{"formula": "WSn2S6", "sg": "R-3, No. 148", "xc": "rVV10", "shear modulus (Hill average) [GPa]": 23.10, "Young's modulus (Hill average) [GPa]": 57.82, "elastic constant C11 [GPa]": 122.9, "elastic constant C12 [GPa]": 34.26, "elastic constant C13 [GPa]": 17.47, "elastic constant C33 [GPa]": 34.97}
{"formula": "LuVN2", "sg": "P63/mmc, No. 194", "xc": "PET-OMAD-S (machine-learned potential)", "shear modulus (Hill average) [GPa]": 181.8, "Young's modulus (Hill average) [GPa]": 437.1, "elastic constant C11 [GPa]": 505.5, "elastic constant C12 [GPa]": 132.1, "elastic constant C13 [GPa]": 98.24, "elastic constant C33 [GPa]": 535.0}
{"formula": "Zr5MoSi4", "sg": "P4/m, No. 83", "xc": "PET-OMAD-S (machine-learned potential)", "shear modulus (Hill average) [GPa]": 85.15, "Young's modulus (Hill average) [GPa]": 212.0, "elastic constant C11 [GPa]": 254.1, "elastic constant C12 [GPa]": 87.96, "elastic constant C13 [GPa]": 92.45, "elastic constant C33 [GPa]": 199.9}
{"formula": "Pb10SSeTe8", "sg": "C2/m, No. 12", "xc": "PET-OMat-S (machine-learned potential)", "shear modulus (Hill average) [GPa]": 18.45, "Young's modulus (Hill average) [GPa]": 47.59, "Poisson's ratio (Hill average)": 0.290, "longitudinal speed of sound in a polycrystal [km/s]": 2.828, "transverse speed of sound in a polycrystal [km/s]": 1.538, "elastic Debye temperature [K]": 157.5}
{"formula": "LiIrSe2", "sg": "P-3m1, No. 164", "case": "P = 4 GPa", "xc": "vdW-DF-cx", "shear modulus (Hill average) [GPa]": 47.22, "Young's modulus (Hill average) [GPa]": 121.0, "elastic constant C11 [GPa]": 179.3, "elastic constant C12 [GPa]": 80.18, "elastic constant C13 [GPa]": 60.95}
{"formula": "Mg4RuCu3", "sg": "P4/mmm, No. 123", "xc": "PET-OMat-S (machine-learned potential)", "shear modulus (Hill average) [GPa]": 29.23, "Young's modulus (Hill average) [GPa]": 77.50, "elastic constant C11 [GPa]": 84.61, "elastic constant C12 [GPa]": 72.27, "elastic constant C13 [GPa]": 64.00, "elastic constant C33 [GPa]": 97.63}
{"formula": "Sc6PtTe2", "sg": "P-62m, No. 189", "xc": "PET-OMAD-S (machine-learned potential)", "shear modulus (Hill average) [GPa]": 38.87, "Young's modulus (Hill average) [GPa]": 99.94, "elastic constant C11 [GPa]": 125.3, "elastic constant C12 [GPa]": 63.90, "elastic constant C13 [GPa]": 55.89, "elastic constant C33 [GPa]": 102.1}
{"formula": "Zr8CoNiGa2", "sg": "P422, No. 89", "xc": "MACE-MPA-0 (machine-learned potential)", "shear modulus (Hill average) [GPa]": 34.72, "Young's modulus (Hill average) [GPa]": 93.98, "elastic constant C11 [GPa]": 160.0, "elastic constant C12 [GPa]": 101.1, "elastic constant C13 [GPa]": 75.26, "elastic constant C33 [GPa]": 145.1}
{"formula": "Ba2AlO3Br", "sg": "P4/nmm", "xc": "MACE-MPA-0 (machine-learned potential)", "shear modulus (Hill average) [GPa]": 18.52, "Young's modulus (Hill average) [GPa]": 45.18, "elastic constant C11 [GPa]": 86.27, "elastic constant C12 [GPa]": 52.18, "elastic constant C13 [GPa]": 5.56, "elastic constant C33 [GPa]": 21.17}
{"formula": "H2GaCl5", "sg": "P1", "xc": "SevenNet-l3i5+D3(BJ) (machine-learned potential)", "shear modulus (Hill average) [GPa]": 3.78, "Young's modulus (Hill average) [GPa]": 9.35, "Poisson's ratio (Hill average)": 0.235}
{"formula": "InTlCl6", "sg": "R-3, No. 148", "xc": "PBEsol", "shear modulus (Hill average) [GPa]": 14.55, "Young's modulus (Hill average) [GPa]": 36.56, "elastic constant C11 [GPa]": 39.20, "elastic constant C12 [GPa]": 11.08, "elastic constant C13 [GPa]": 19.72}
{"formula": "V5MnNi4", "sg": "P4/mmm, No. 123", "xc": "MACE-MPA-0 (machine-learned potential)", "shear modulus (Hill average) [GPa]": 45.35, "Young's modulus (Hill average) [GPa]": 124.5, "elastic constant C11 [GPa]": 283.9, "elastic constant C12 [GPa]": 90.93, "elastic constant C13 [GPa]": 124.4, "elastic constant C33 [GPa]": 218.9}
{"formula": "Pb2BiTaO6", "sg": "C2/m, No. 12", "xc": "MACE-MPA-0+D3(BJ) (machine-learned potential)", "shear modulus (Hill average) [GPa]": 38.42, "Young's modulus (Hill average) [GPa]": 104.8, "Poisson's ratio (Hill average)": 0.364, "longitudinal speed of sound in a polycrystal [km/s]": 4.273, "transverse speed of sound in a polycrystal [km/s]": 1.975, "elastic Debye temperature [K]": 267.5}
{"formula": "La2Ni4P3", "sg": "I-4m2, No. 119", "xc": "MACE-MPA-0 (machine-learned potential)", "shear modulus (Hill average) [GPa]": 50.81, "Young's modulus (Hill average) [GPa]": 133.8, "elastic constant C11 [GPa]": 197.1, "elastic constant C12 [GPa]": 83.93, "elastic constant C13 [GPa]": 82.14, "elastic constant C33 [GPa]": 202.6}
{"formula": "Rb3FeO4", "sg": "I4/mmm", "xc": "MACE-MPA-0 (machine-learned potential)", "shear modulus (Hill average) [GPa]": 16.19, "Young's modulus (Hill average) [GPa]": 40.60, "elastic constant C11 [GPa]": 63.07, "elastic constant C12 [GPa]": 12.02, "elastic constant C13 [GPa]": 12.88, "elastic constant C33 [GPa]": 47.54}
{"formula": "Ag2CoSnS4", "sg": "I-4", "xc": "PET-OMat-S (machine-learned potential)", "shear modulus (Hill average) [GPa]": 19.47, "Young's modulus (Hill average) [GPa]": 52.88, "highest zone-centre vibration of the computed cell [cm⁻¹]": 327.5, "Poisson's ratio (Hill average)": 0.358, "longitudinal speed of sound in a polycrystal [km/s]": 4.314, "transverse speed of sound in a polycrystal [km/s]": 2.029}